First-principles data

triclinic C24H40CoN2Si2 (P-1) by r²SCAN+rVV10 → mean N Bader volume 10.5 Å^3, mean H Bader volume 7.1 Å^3, mean Co Bader volume 10.9 Å^3, mean Si Bader volume 4.5 Å^3, mean C Bader volume 11.5 Å^3
alpha-Hf2O(PO4)2 (C2/m) by r²SCAN → me* 1.80 m₀
BaSr5In6 (Cmmm) by r²SCAN → imaginary part of the dielectric constant due to interband transitions at 0.5 eV 52, imaginary part of the dielectric constant due to interband transitions at 0.75 eV 22, imaginary part of the dielectric constant due to interband transitions at 1 eV 16, imaginary part of the dielectric constant due to interband transitions at 1.25 eV 20, imaginary part of the dielectric constant due to interband transitions at 1.5 eV 17, imaginary part of the dielectric constant due to interband transitions at 2 eV 11
6H-perovskite Ru2YbBa3O9 by r²SCAN → spin polarization of the current -100 %
monoclinic C9H12N2O4 (Cc) by HSE06 → calculated Eg (direct) 6.15 eV, calculated fundamental gap including spin–orbit effects 6.10 eV
γ-yttrium pyrosilicate by HSE06 → calculated Eg (direct) 6.79 eV, calculated fundamental gap including spin–orbit effects 6.73 eV
monoclinic NbHf2Ca3N6 (C2/m) by r²SCAN → mean Bader charge on calcium atoms 1.40 e, mean Bader charge on hafnium atoms 2.31 e, mean Bader charge on niobium atoms 2.28 e, mean Bader charge on nitrogen atoms -1.85 e
rhombohedral U2CaO7 (R-3m) by r²SCAN → conduction-band effective mass parallel to the ab plane 2.7 m₀
cubic Cu3La3Sb4 (I-43d) by r²SCAN → mean Bader charge on lanthanum atoms 1.53 e, mean Bader charge on copper atoms -0.34 e, mean Bader charge on antimony atoms -0.89 e
CoAuTe4 (C2/m) by r²SCAN+rVV10 → plasma frequency ωp 3.81 eV, Fermi-surface rms average of vF 6.20 ×10⁵ m/s, ρ0 × λ 23.4 ×10⁻¹⁶ Ω m², lowest Drude plasma frequency 2.08 eV, maximum plasma energy ħω_p 4.49 eV, resistivity–mean free path product along the best axis 17.8 ×10⁻¹⁶ Ω m²
BaBiBSe4 (P21/m) by HSE06 → calculated band gap 1.81 eV
monoclinic Hg3FrF7 (C2/m) by r²SCAN → me* 0.43 m₀
tetragonal SnAl3Au4La2 (P-4m2) by r²SCAN → calculated band gap 0.00 eV
trigonal Bi2Pb2S5 (P-3m1) by r²SCAN+rVV10 → E_form -0.53 eV/atom
cubic PdFeV6 (Pm-3) by r²SCAN → site-averaged Fe spin moment ms in atom-centred spheres 1.98 μB
triclinic FeMg10O11 (P-1) by r²SCAN+U → elastic modulus c24 3.4 GPa, elastic modulus c25 -8.5 GPa, elastic modulus c26 16.4 GPa, elastic modulus c34 1.6 GPa, elastic modulus c35 17.1 GPa, elastic modulus c36 -4.7 GPa